Computed values

HSE06 on r2SCAN geometries predicts that a Zn atom (bonded to 4 O; 3.90 Å from the defect) (the higher in coupling of 2 such) at an O vacancy holding one H (charge -1; as H on metal; the missing O was bonded to 2 In, 1 Ga and 1 Zn; nearest metals In at 1.8 Å, Zn at 1.9 Å, Ga at 2.3 Å, In at 2.6 Å and Zn at 3.0 Å) in amorphous InGaZnO4 (remark: such values missed their lab check; a learned potential made the glass; it may ionize in a larger cell; metals trap two of the electrons, and in HSE06 such forms are almost never as stable as charge +1) has a ⁶⁷Zn C_Q of 23.3 MHz. HSE06 predicts that Cr_Mo point defect in 1L Janus MoSSe (2H), free-standing (remark: such values missed their lab check) has a (0/+) defect level above the top of the valence band of -0.09 eV, a (0/+) defect level below the bottom of the conduction band of 2.19 eV, a (+1/0) transition level referenced to vacuum of -6.16 eV, a (-/0) defect level above the top of the valence band of 1.66 eV, a (-/0) defect level below the bottom of the conduction band of 0.45 eV and a (0/-1) transition level referenced to vacuum of -4.41 eV. r2SCAN on HSE06 geometries gives an O–F defect pair (O_N–F_O) in sinoite (Si2N2O) (charge +1, spin 1/2, about C1 symmetry, nucleus: N with 3 Si at 1.71 to 1.75 Å, 1.71 Å from the atom with the most spin) (remark: this charge is never the stable one; in a test radical the isotropic part was over 25% off the all-electron value) a ¹⁴N isotropic hyperfine coupling constant of 21.9 MHz and a dipolar hyperfine coupling T of ¹⁴N (A∥ = A_iso + 2T) of 2.77 MHz. rev-vdW-DF2 gives the band of the Hf-O stretch of OH bonded to two Hf (one mode per cell) at the reacting site after the step O-MoF5* + H2O → O-MoF4(OH)* + HF (earlier: MoF6 binds at O-H and loses F as HF) on hydroxylated monoclinic HfO2(-111) slab carrying 2.3 bridging and 2.3 terminal OH groups per square nanometer (1.3 nm² cell) (remark: not checked against measurements; other bonds also changed, which the equation doesn't show; the product may have lower forms; less sure, as it couples to atoms that were held) an out-of-plane IR intensity per cell of 0.2 km/mol. HSE06 predicts that Ge on Zr's site next to La on Zr's site in monoclinic ZrO2 in P21/c (in its lowest form at each charge) (remark: the pair may not be bound; its two charges lie on unlike sites or axes; not checked against measurements) has a (3-/-) defect level above the top of the valence band of 4.19 eV, a pressure coefficient of ε(-1/-3) − E_V of 54 meV/GPa and a d[E_C − ε(-1/-3)]/dP of -57 meV/GPa. RPBE//rev-vdW-DF2 gives the reaction Rh(hfac)(CO)2* → Rh(CF3C(O)CC(CF3)O)(CO)2* + H* on Rh(100) (hfac: hexafluoroacetylacetonate) an activation energy from the adsorbed reactant of 1.21 eV and a transition-state level on the energy profile, with the gas-phase reactant as zero of -0.15 eV. RPBE on r2SCAN geometries gives Ru on Mo's site in Mo3Al in Pm-3n (rich limits set by the pure elements or spontaneous vacancies, ignoring other compounds) (remark: not checked against measurements) a dissolution energy of Ru from bulk Ru (Mo-rich) of 0.13 eV and a dissolution energy of Ru from bulk Ru (Al-rich) of -0.17 eV. HSE06 on r2SCAN geometries predicts that an O atom (bonded to 1 In and 3 Zn; 2.99 Å from the defect) at interstitial H (charge +1; as a hydroxyl; nearest metals Zn at 2.3 Å, Zn at 2.3 Å, Zn at 2.6 Å, Zn at 2.6 Å and Zn at 2.7 Å) in amorphous InZnO_x (In/Zn = 1/5) (remark: such values missed their lab check; a learned potential made the glass) has an electric quadrupole coupling constant C_Q of the O-17 nucleus of -1.70 MHz. transition-state theory on rev-vdW-DF2//r2SCAN+rVV10 predicts that the reaction N-SiH2(NEt2)* + NH2 → N-SiH2(NH2)* + NEt2 (ligand's substitution by a radical; following N-H* + SiH2(NEt2)2 → N-SiH2(NEt2)* + HNEt2; the grafted Si is bonded to one NH of the surface) on beta-Si3N4 (0001) surface, 6.0 NH2/nm² + 6.0 NH/nm² (1.50 nm² cell) (remark: not checked against measurements) has a log10(rate/s⁻¹) per free site from the gas at 1 Torr, 100 °C of 2.8, a log10(rate/s⁻¹) per free site from the gas at 1 Torr, 200 °C of 2.6, a log10(rate/s⁻¹) per free site from the gas at 1 Torr, 300 °C of 2.5, a log10(rate/s⁻¹) per free site from the gas at 1 Torr, 400 °C of 2.5, a log10(k/s⁻¹) from the start of the reaction path at 100 °C of 8.9 and a log10(k/s⁻¹) from the start of the reaction path at 200 °C of 9.3. LC-ωPBE-D3(BJ)/SMD//B3LYP-D4 predicts that Zn-O bond cleavage in Zn(OH)(H2O)2-OGa(OH)2(H2O) (a cluster model for In, Ga, Zn or Sn oxides such as IGZO or ITO) by aqueous HF (3 further explicit waters, etchant at 1 mol/L, a path on which the metal first binds the new group) (remark: this method missed its lab check; the metal has fewer neighbors than in many solids, so may react far more easily than its film; the metal may hold too few waters; ωB97M-V's barriers on metals are below measured ones; forms with a further bridge, which can be much lower, were left out) has a Gibbs free energy barrier at 25 °C (largest rise from the reactants or any preceding minimum) of 33.9 kJ mol⁻¹ and a log10 of the Eyring rate constant per bond (s⁻¹) at 25 °C and 1 M etchant of 6.9. PBEsol predicts that an interstitial vanadium atom in rutile SnO2 in P4_2/mnm, tetragonal (in the lowest form on its migration path) (remark: not checked against measurements) has a defect relaxation volume in charge state +3 at E_F = E_VBM of 11.8 Å3 and a relaxation volume for q = +3, E_F at the CBM of 37.6 Å3. HSE06 gives K on Zn's site in MgZnO2 in Pmc21 (an ordered alloy) a nearest-neighbour K–O distance, charge state +1 of 2.38 Å, a magnitude of the K displacement from its lattice site for defect charge +1 of 0.15 Å, a nearest-neighbour K–O distance, charge state 0 of 2.38 Å, a magnitude of the K displacement from its lattice site for defect charge 0 of 0.16 Å, a nearest-neighbour K–O distance, charge state -1 of 2.39 Å and a magnitude of the K displacement from its lattice site for defect charge -1 of 0.03 Å. optB86b-vdW on r2SCAN geometries predicts that vacancy-mediated migration of Ti in HfC in Fm-3m, cubic (on Hf's site, paired with a vacancy of Hf) (remark: the same calculation in r2SCAN missed its lab check; a lower path may be missing) has a Q at fixed vacancy concentration of 5.04 eV. r2SCAN with semicore states gives an In atom (bonded to 6 O at 2.03 to 2.33 Å) in amorphous InGaO_x (In/Ga = 3/1) (defect-free, quenched sample 8) (remark: such values missed their lab check, which had only other elements; a learned potential made the glass) a QCC C_Q for In-115 of 199 MHz. rev-vdW-DF2//r2SCAN+rVV10 gives the reaction S(g) → S(surface) on S adsorbed on clean Ag(111), coverage 10.4 nm⁻² (0.86 nm² cell) (remark: r2SCAN+rVV10 missed its lab check; a rebuilt layer, which a real surface needn't reach) a mean differential reaction energy over the range from zero to this coverage of -3.53 eV. TASK on r2SCAN geometries gives anatase TiO2:Ta (I41/amd) with Ta_Ti on 1.56% of Ti sites, 4.6×10²⁰ cm⁻³ (periodic array of neutral dopants, at the undoped r2SCAN lattice, no spin-orbit coupling) (remark: not checked against measurements) a Fermi energy above the conduction band edge for jellium doping of the pure host to the same electron density of 0.201 eV. ωB97M-V/C-PCM//B3LYP-D4 gives the cleavage of the Si–N bond of the silicon nitride cluster model SiF3-NHSiH3 by HF in aqueous solution (2 further explicit waters, etchant at 1 mol/L, associative path) (remark: this method missed its lab check; rough, as its top isn't a saddle; ωB97M-V's Si-N barriers are far below those from measured etch rates) a Gibbs free energy barrier at 25 °C (largest rise from the reactants or any preceding minimum) of 46.5 kJ mol⁻¹ and a log10 of the Eyring rate constant per bond (s⁻¹) at 25 °C and 1 M etchant of 4.6. r2SCAN on HSE06 geometries gives an O–Si defect pair (O_i–Si_Hf) in HfZrO4 in Pc, monoclinic (polar orthorhombic phase, Hf and Zr in alternate (001) planes, charge -1, spin 1/2, about C1 symmetry, nucleus: O with 1 O at 1.98 Å, 1 Hf at 2.04 Å and 2 Zr at 2.16 to 2.20 Å, 1.98 Å from the atom with the most spin) (remark: this charge is never the stable one) an e²qQ/h for ¹⁷O of -6.15 MHz and a N↑ − N↓ in the atom's Voronoi cell of 0.449 electrons. RPBE at r2SCAN's lattice gives a C–C defect pair (C_O–C_Al) in α-Al2O3 in R-3c, rhombohedral (charge 0, C1 symmetry, local vibrational mode: the 3rd highest of 3) (remark: its lab check passed, but had no case like this) a wave number within the harmonic approximation of 955 1/cm. r²SCAN predicts that an O atom (bonded to 1 In and 2 Ga; 2.87 Å from the defect) at interstitial H (charge -1; as H on metal; nearest metals Ga at 1.5 Å, In at 2.7 Å, Ga at 2.8 Å, Ga at 3.5 Å and Ga at 3.6 Å) in amorphous In-Ga oxide (In:Ga = 1:2) (remark: not checked against measurements; a learned potential made the glass; usually not the lowest form at this charge; includes a lasting rearrangement of the glass; without the cell's charged background, about 0.2 eV higher per unit of positive charge; with the core hole its sign may differ) has an O 1s XPS binding energy shift (initial-state approximation) referenced to the mean of all O sites in the defect-free film of -0.18 eV and a change in the atom's initial-state O 1s binding energy on introducing the defect of -0.21 eV. TASK on r2SCAN+rVV10 geometries predicts that a short-circuited W(110)/HfO2(001)/W(110) capacitor with a polar Pca2_1 film (8 cation planes thick, bcc W strained to fit the film, abrupt single-domain model, polarization counted from cubic fluorite, with 1/2 O removed and 1/2 N added for each outermost cation at its top interface, at the top electrode) (remark: the same calculation in r2SCAN+rVV10 missed its lab check; includes any change in the interface's bonding) has a change in electron Schottky barrier height on polarization reversal (P away from minus toward the electrode) of 0.50 eV. RPBE//rev-vdW-DF2 gives dissociation of adsorbed SiH2I2 into adsorbed SiHI2 and adsorbed H on Si-terminated MnP-type RhSi(011) (axes b < a < c) precovered with 12.6 Si atoms/nm² (1.58 nm² cell) (remark: the search may have missed a lower arrangement of the layer) an activation barrier for the back reaction starting from separately adsorbed products of 1.28 eV and a transition-state level on the energy profile, with the gas-phase reactant as zero of 0.77 eV. binary-encounter-Bethe (BEB) theory on G0W0 levels//ωB97X-D3(BJ) predicts that gaseous OsO2Cl2 (name: dichlorodioxoosmium) (remark: not checked against measurements) has an electron-impact total ionization cross section (TICS) at 70 eV of 14.1 Å², an electron-impact total ionization cross section (TICS) at 100 eV of 14.0 Å², an electron-impact total ionization cross section (TICS) at 200 eV of 11.4 Å², an electron-impact total ionization cross section (TICS) at 500 eV of 6.88 Å² and an electron-impact total ionization cross section (TICS) at 1000 eV of 4.21 Å². r2SCAN+rVV10 gives antipolar orthorhombic (Pbca) Hf0.5Zr0.5O2 with Gd on 12.5% of the cation sites and F on 6.25% of the anion sites (stress-free, one quasi-random Hf14Zr14Gd4O60F4 cell) (remark: not checked against measurements) an energy above the polar orthorhombic phase (Pca2_1) of -12.4 meV per formula unit.